Simulation summary

We ran r2SCAN on Pb2CdBeTe4 in P3m1 and found that its enthalpy of formation is -0.31 eV atom⁻¹.
When HgCd3Se2Te2 in R3m is calculated with PBEsol, the enthalpy of formation is -0.38 eV atom⁻¹.
We ran r2SCAN+D3(BJ) on CsTlSnF6 in P312 (remark: doubtful: it includes the strain energy of another functional's geometry) and found that its enthalpy of formation is -2.70 eV atom⁻¹.
When ordered K0.2Na0.8Br in Immm is calculated with PBEsol, the enthalpy of formation is -1.70 eV atom⁻¹.
When C5H8BrIN2OS in P-1 is calculated with r2SCAN+D3(BJ), the enthalpy of formation is -0.33 eV atom⁻¹.
When NbMoInC in P-3m1 is calculated with r2SCAN+SOC, the enthalpy of formation is -0.30 eV atom⁻¹.
When ZnSc2SnO6 in R3 is calculated with SevenNet-l3i5 (machine-learned potential), the enthalpy of formation is -2.50 eV atom⁻¹.
When B5PAs2Sb2 in I-4m2 is calculated with PBEsol, the enthalpy of formation is 0.14 eV atom⁻¹.
We ran HSE06 on Ag4Ge in P4/nbm and found that its enthalpy of formation is 0.17 eV atom⁻¹.
We ran MACE-MPA-0 (machine-learned potential) on Y5ScRh3Pd3 in Imm2 and found that its enthalpy of formation is -0.87 eV atom⁻¹.
We ran r2SCAN on AgAlTe2 in Amm2 and found that its enthalpy of formation is -0.33 eV atom⁻¹.
When Al4B3P3As4 in R3m is calculated with MACE-MPA-0 (machine-learned potential), the enthalpy of formation is -0.06 eV atom⁻¹.
When Cu3Sn2Sb in P4/mmm is calculated with HSE06 (remark: doubtful: it includes the strain energy of another functional's geometry), the enthalpy of formation is 0.21 eV atom⁻¹.
When Na2YLaO4 in P2/m is calculated with LDA (remark: doubtful: it includes the strain energy of another functional's geometry), the enthalpy of formation is -2.97 eV atom⁻¹.
When ordered Al1.5Ga2.5C3 in Pm is calculated with PBEsol, the enthalpy of formation is 0.28 eV atom⁻¹.
We ran MACE-MPA-0+D3(BJ) (machine-learned potential) on SrScAgTe3 in Cmcm and found that its enthalpy of formation is -1.12 eV atom⁻¹.